| Compound | Space group | System | Functional | Remark | Result |
|---|---|---|---|---|---|
| Si(100)-(2×1), with one OH and one H on each dimer, and every OH on the same side of the row | - | C atom (in a molecule with no bond to the surface; bonded to 3 H and O) of intact adsorbed MeOH, coverage 0.85 per nm² | r2SCAN ΔSCF on r2SCAN+rVV10 geometries | not checked against measurements | C 1s CLS (reference: C bonded to 3 H and O in gas-phase MeOH) -1.64 eV; initial-state part of the C 1s shift (relative to C bonded to 3 H and O in gaseous MeOH) 0.06 eV; final-state (screening) part of the C 1s shift (relative to C bonded to 3 H and O in gaseous MeOH) -1.70 eV |
| the reaction Rh(cod)(Cp)* → Rh(cyclo[CCHCHCHCH])(cod)* + H* on Rh(111) precovered with 5.1 O per nm² | - | 1.57 nm² cell, cod: 1,5-cyclooctadiene | harmonic transition-state theory on RPBE//rev-vdW-DF2 | the barrier may be too high, as the path starts above the reactants' lowest state; may be too fast, as any rise to the separated fragments isn't counted; the reactant is unbound in this method, so this means little | log10 k_fwd (s⁻¹) at 200 °C 6.4; log10 k_fwd (s⁻¹) at 300 °C 7.6; log10 k_fwd (s⁻¹) at 400 °C 8.4 |
| Al | Fm-3m | step running along the [011] direction on the (100) facet, unreconstructed monatomic step, vicinal (5 -1 1) surface, terrace width 7.1 Å, Al atom with coordination number 8 (cutoff 3.41 Å) | DFT (PBEsol) | - | outward displacement from the bulk position normal to the vicinal surface -0.01 Å; mean bond strain with respect to the bulk crystal -0.3 % |
| free pair of neutral fluorine and zirconium atoms | - | most stable electronic state found | scalar-relativistic r2SCAN | - | energy of the HOMO with the atoms 1 Å apart -2.80 eV; energy of the HOMO with the atoms 1.1 Å apart -2.55 eV; energy of the HOMO with the atoms 1.2 Å apart -2.45 eV; energy of the HOMO with the atoms 1.3 Å apart -3.64 eV; energy of the HOMO with the atoms 1.4 Å apart -3.75 eV; energy of the HOMO with the atoms 1.5 Å apart -2.68 eV |